DFT results

BeLi2Cl4 (#121), keeping the BeLi2Br4 lattice
functional: r2SCAN
frequency of the lowest Γ-point optical mode (negative values denote imaginary frequencies): 72.83 cm⁻¹
mean high-frequency relative permittivity: 2.216
zero-frequency electronic refractive index (directional average): 1.488
optical anisotropy Δn (ne − no): 0.015

GeSiC3 (#166)
functional: LDA
remark: doubtful: it includes the strain energy of another functional's geometry
formation energy from the elements: 0.45 eV atom⁻¹

Mg2Be3STe4 (R3m)
functional: PBEsol
remark: doubtful
mean high-frequency relative permittivity: 6.665
zero-frequency electronic refractive index (directional average): 2.582

Zr2AuAg (I4/mmm), on the lattice of Zr2AuZn
functional: HSE12
average DOS within approximately ±0.2 eV of the Fermi level: 0.833 states/eV per atom
mean Fermi velocity ⟨vF⟩: 5.871 10⁵ m/s

Mg5InZn (#123)
functional: SCAN+rVV10
remark: doubtful: the k-mesh, or the interpolation on it, may be too coarse
average DOS within approximately ±0.2 eV of the Fermi level: 0.373 states/eV per atom

Cu2InAlS4 (#121), -3% [001] uniaxial strain
functional: r2SCAN
frequency of the lowest Γ-point optical mode (negative values denote imaginary frequencies): 71.80 cm⁻¹

Ca2GeS3 (#164)
functional: PBEsol
orientationally averaged effective hole mass (harmonic average): 0.612 m0
G_Hill: 41.88 GPa
VRH Young's modulus: 103.3 GPa
elastic stiffness constant C11: 115.3 GPa
elastic stiffness constant C12: 31.44 GPa

Ta2CB (#164)
functional: SevenNet-l3i5 (machine-learned potential)
G_Hill: 111.0 GPa
VRH Young's modulus: 287.3 GPa
elastic stiffness constant C11: 333.2 GPa
elastic stiffness constant C12: 132.6 GPa
elastic stiffness constant C13: 184.3 GPa
elastic stiffness constant C33: 485.9 GPa

Pt3Se4Te2 (#164)
functional: LDA
remark: doubtful: it relaxed to a cell whose proportions differ from the given one's by over 8%
formation energy from the elements: -0.39 eV atom⁻¹

Mn2FeSn (#216)
functional: HSE06
cell volume per atom: 17.1 A^3/atom

Mg3CdHg2S6 (#12)
functional: LDA
cell volume per atom: 22.8 A^3/atom

ordered Ga1.5In0.5S3 (#146)
functional: PBEsol
Debye temperature derived from elastic moduli: 316.2 K